Calculated properties

Q: What does r2SCAN give for Si on Ta's site paired with one Ta vacancy in ditantalum silicide in I4/mcm, tetragonal (remark: this method missed its lab check on diffusion in compounds; a lower path may exist)?
A: The migration barrier (in the basal plane) is 3.75 eV, the activation energy of diffusion, formation plus migration (in the basal plane, stoichiometric crystal at 300 °C) is 8.48 eV, the migration barrier counted from the lowest metastable state on its path (in the basal plane) is 3.21 eV, the migration barrier (along c) is 3.36 eV, the activation energy of diffusion, formation plus migration (along c, stoichiometric crystal at 300 °C) is 8.08 eV and the migration barrier counted from the lowest metastable state on its path (along c) is 2.98 eV.